Calculated properties

At the r2SCAN with hybrid band edges level, the amorphous La₀.₆Nb₀.₄O₁.₉/GaN heterojunction (remark: a learned potential made the glass) shows a valence-band offset ΔE_v (barrier for holes from GaN into La₀.₆Nb₀.₄O₁.₉) of 0.803 eV.
At the r2SCAN with HSE06 band edges level, amorphous Al₂O₃ covered by largely disordered Tl₃Ti (remark: a learned potential made the glass; doubtful) shows a p-type barrier height of 4.65 eV.
According to r2SCAN with hybrid band edges, amorphous B0.6Nd0.4O1.5 on GaN (remark: a learned potential made the glass; 4f levels left out) has a valence-band offset ΔE_v (barrier for holes from GaN into B₀.₆Nd₀.₄O₁.₅) of 0.879 eV.
According to r2SCAN with HSE06 band edges, amorphous Al₂O₃ covered by Co₃In (remark: a learned potential made the glass; doubtful) has a p-type barrier height of 4.218 eV.